Calculated properties

r2SCAN+rVV10//rev-vdW-DF2 run on Al(CH3CH(CH2)CH3)3 adsorbed on Al-terminated θ-CuAl2(001) precovered with 7.1 Cl per nm², surface cell area 1.83 nm² (remark: a rough estimate, and no saddle; the path's top lies elsewhere) finished: penetration energy of the molecule through the preadsorbed layer vs. gas phase = 0.54 eV
TASK on r2SCAN geometries run on 3C polytype of SiC (F-43m) in which cadmium substitutes for 1.56% of the silicon atoms (7.6×10²⁰ dopants per cm³), periodic dopants in charge state q = 0, undoped lattice parameters from r2SCAN, w/o SOC (remark: not checked against measurements; the valence band edge is ill-defined) finished: theoretical centroid of the lowest minority-spin in-gap impurity band above the VBM = 0.36 eV, theoretical lower band edge of the lowest impurity band in the minority-spin channel inside the gap, above the valence-band top = 0.18 eV, theoretical E_top − E_VBM of the lowest minority-spin in-gap impurity band = 0.84 eV, lowest in-gap impurity-band occupancy (minority spin) = 92 %, PDOS weight on Cd of the lowest minority-spin in-gap impurity state = 20 %, percentage of the lowest-energy minority-spin dopant-induced gap band residing on atoms next to cadmium = 41 %
HSE06 run on tetragonal SrTiO3 (I4/mcm), Zn on Ti's site, net spin 0 μB at charge 0 and 1 μB at charge -1 (remark: one charge is never the lowest (negative U); one vibration describes it poorly; depends on the cell's size; may include a distortion of the host itself; from an extrapolated curve; such values missed their lab check) finished: HR factor, q = 0, starting at the q = -1 geometry = 54, HR factor, q = -1, starting at the q = 0 geometry = 150
r2SCAN run on amorphous form of InGaZnO4, Ga atom (neighbours O at 1.81, 1.88, 1.90 and 2.16 Å; nearest metal Zn at 2.98 Å; 2.13 Å from the defect) at an O vacancy with one H 3.5 Å away (charge 0; as H on metal; the missing O was bonded to 1 In, 1 Ga and 2 Zn; the metals nearest to the vacant site are Zn at 1.6 Å, Ga at 2.1 Å, Zn at 2.2 Å, Zn at 2.2 Å and Zn at 3.6 Å) (remark: not checked against measurements; a learned potential made the glass; this method's Ga and In couplings were 30 to 70% too small in two measured radicals; the isotropic part lacks core polarization; this form is never the stable one in HSE06) finished: isotropic hyperfine coupling a_iso of gallium-69 = 198 MHz, principal value of A(⁶⁹Ga) with the smallest magnitude = 163 MHz, gallium-69 principal hyperfine parameter A of intermediate magnitude = 167 MHz, largest-magnitude principal component of the gallium-69 hyperfine interaction = 263 MHz
binary-encounter-Bethe (BEB) theory on G0W0 levels//ωB97X-D3(BJ) run on gaseous RuOF4, name: tetrafluorooxoruthenium (remark: not checked against measurements) finished: total electron-impact ionization cross section Q_ion(200 eV) = 9.60 Å², total electron-impact ionization cross section Q_ion(500 eV) = 6.38 Å², total electron-impact ionization cross section Q_ion(1000 eV) = 4.07 Å²
BEEF-vdW + harmonic transition-state theory on rescaled rev-vdW-DF2 geometries and vibrations run on outward migration of N at the γ-TiAl(110) surface with Al termination, indices of the four-atom cell, the most weakly bound atom of an adsorbed layer of 4.4 N atoms/nm² (3 per cell), with the others left on the surface, from its most stable site 2.15 to 5 Å deep to that up to 2.15 Å deep (remark: not checked against measurements; the shallow and deep sites lie at nearly one depth) finished: log10 k (k in s⁻¹) at 200 °C = -8.8, log10 k (k in s⁻¹) at 300 °C = -4.9, log10 k (k in s⁻¹) at 400 °C = -2.3
transition-state theory with Eckart tunneling on ωB97M-V//ωB97X-D3(BJ) run on gas-phase addition Mo((CH3)3CN)2Cl2 + SiH4 → Mo((CH3)3CNH)((CH3)3CN)(SiH3)Cl2 (remark: not checked against measurements; may be far slower at low pressure) finished: high-pressure-limit log₁₀(reaction efficiency per collision) at 100 °C = -21.7, high-pressure-limit log₁₀(reaction efficiency per collision) at 200 °C = -18.2, high-pressure-limit log₁₀(reaction efficiency per collision) at 300 °C = -15.8, high-pressure-limit log₁₀(reaction efficiency per collision) at 400 °C = -14.1
r2SCAN+rVV10 run on freestanding (001)-oriented ZrO2 thin film 6 cation layers thick, cut from the ferroelectric orthorhombic Pca2_1 phase, P ∥ c, 1×2 lateral cell, 2 OH⁻ on the positive end and 2 H⁺ on the negative end, 1 Zr replaced by Al and 1 O replaced by F per 53 Å² cell, dopants in cation layer 1 counted from the negative face (remark: not checked against measurements) finished: mean doping-induced bond-vector change in cation layer 1 from the positive polar face = 0.00 Å, mean doping-induced bond-vector change in cation layer 2 from the positive polar face = 0.01 Å, mean doping-induced bond-vector change in cation layer 3 from the positive polar face = 0.02 Å, mean doping-induced bond-vector change in cation layer 4 from the positive polar face = 0.05 Å, mean doping-induced bond-vector change in cation layer 5 from the positive polar face = 0.16 Å, mean doping-induced bond-vector change in cation layer 6 from the positive polar face = 0.37 Å
r2SCAN run on amorphous In-Ga mixed oxide with a molar In-to-Ga ratio of 2:1, In atom (bonded to 5 O; 3.21 Å from the defect) at interstitial H (charge -1; as H on metal; nearest metals In at 1.9 Å, In at 1.9 Å, Ga at 2.3 Å, In at 3.2 Å and Ga at 3.3 Å) (remark: not checked against measurements; a learned potential made the glass; usually not the lowest form at this charge; without the cell's charged background, about 0.2 eV higher per unit of positive charge; with the core hole its sign may differ) finished: In 1s BE shift (initial state only) vs. mean In BE of the defect-free film = 0.08 eV, initial-state In 1s core-level binding energy shift relative to the same atom in the defect-free structure = -0.32 eV
rev-vdW-DF2 run on bare Ir(111) substrate, ordered monolayer of the carboxylic acid C13H26O2 (R-COOH → RCOO* + ½ H2, R = dodecyl), molecular coverage 5.24 nm⁻², 1 per periodic cell finished: count of tail torsion angles in the gauche state = 0 per cell, avg. no. of bonds to substrate = 2 per molecule, average O(molecule)–Ir(surface) bond distance = 2.12 Å
r2SCAN+rVV10 run on free-standing GeO2 in the rutile structure (P42/mnm, (100) slab, thickness = 6 cation layers), cell: 2×2, cell area: 51 Å², H2O uptake: 5 per face per cell (remark: not checked against measurements) finished: 0 K formation energy E_f relative to bulk rutile (P42/mnm) and H2O(g) = -96.1 meV per cation
BEEF-vdW on rev-vdW-DF2 geometries run on bare Ag(111) substrate, ordered monolayer of the phosphonic acid C12H24F3O3P (R-PO(OH)2 → RPO3H* + ½ H2, R = 12,12,12-trifluorododecyl), molecular coverage 3.97 nm⁻², 2 per periodic cell (remark: this kind of calculation missed its lab check; such changes were mostly too negative) finished: work function difference (coated minus uncoated) = 0.83 eV
ωB97M-V/SMD//B3LYP-D4 run on Si–Si bond scission in Si(OH)3-Si(SiH3)(GeH3)2 (SiGe cluster model) by aqueous F⁻, associative attack at 1 molar etchant, with 3 more water molecules included explicitly (remark: this method missed its lab check) finished: electronic energy change on forming the reactant complex from the isolated reactants = -60.2 kJ/mol, ΔE_elec of TS1 (Si-F formation) vs. separated reactants = -48.9 kJ/mol, Eel(INT1, adduct) − Eel(separated reactants) = -61.6 kJ/mol, electronic energy of transition state 2, where the silicon–silicon bond breaks, relative to infinitely separated reactants = -54.2 kJ/mol, Eel(INT2, bond cleaved, new group on the center) − Eel(separated reactants) = -85.4 kJ/mol, TS3 electronic energy (H transfer, vs. free reactants) = -54.8 kJ/mol
r2SCAN+rVV10 run on adsorbate-free Mo(110), loss peak (mostly the symmetric C-H stretch of CH3 bonded to O) in the infrared difference spectrum (after less before, reacting groups only, field normal to the surface, 20 cm-1 line width) of the step OMe* + H* → MeOH (earlier: MeOH dissociates at a bond to H), cell area 1.1 nm² (remark: not checked against measurements; the product may have lower forms) finished: decrease in IR intensity per cell (single-line equivalent, matched by peak height) = 18 km/mol
ωB97M-V/C-PCM//B3LYP-D4 run on the aqueous cleavage of the Si-C bond of Si(OSiH3)2(OH)-CH3 (a cluster model of a low-k organosilicate) by NH2O⁻, 3 further explicit waters, etchant at 1 mol/L, associative path (remark: this method missed its lab check) finished: ΔG of the reactant complex vs. separated reactants (25 °C) = -22.5 kJ/mol, Gibbs energy of the first transition state relative to the separated reactants (2 Si-O bonds form and H transfer, 25 °C) = 108.3 kJ/mol, ΔGIM relative to the sum of the isolated reactants (adduct intermediate, T = 25 °C) = 59.9 kJ/mol, relative free energy of TS2 at 25 °C (Si-C cleavage and H transfer, separated reactants taken as zero) = 125.1 kJ/mol, free energy of the product complex with respect to the isolated reactants at 25 °C = -96.7 kJ/mol
RPBE + transition-state theory with a kT/h prefactor run on regular Si-O bond near the interface of SiO2 on Si0.5Ge0.5(001) strained to Si, 0.6 Å into the Si0.5Ge0.5 from interface 1, total charge 0, reaction: Si-O + NH3 → Si-NH2 + H-O (remark: one path at one site in one model; the bonds that change differ from those named; more than one step, with one saddle converged; not checked against measurements) finished: log10(kf/s⁻¹) with zero-point energy correction at 125 °C = -6.6, log10(kf/s⁻¹) with zero-point energy correction at 400 °C = 1.6